Simulation summary

ScAu$_{5}$ in P$\bar{6}$2m; DFT-r2SCAN (remark: doubtful: the average over energy may be far from the value at the Fermi level itself, and can even change the other way); density of electronic states g(E) within roughly 0.2 eV on either side of the Fermi level: 0.489 states/eV per atom
CuPdZnGa in F$\bar{4}$3m; DFT-HSE06; density of electronic states g(E) within roughly 0.2 eV on either side of the Fermi level: 0.229 states/eV per atom; Fermi velocity averaged over the Fermi surface: 14.08 10⁵ m/s